DFT results

Within rev-vdW-DF2, adsorbed SiH3 on CoSi(100) (mixed Co/Si termination, 13.7 Si/nm² preadsorbed) (1.17 nm² cell) (remark: this method missed its lab check on clean surfaces) is found to have a formation energy with SiH4(g) and H2(g) as reference states of -0.78 eV and an E_ads − E_ads(clean surface), positive if weaker of 0.43 eV.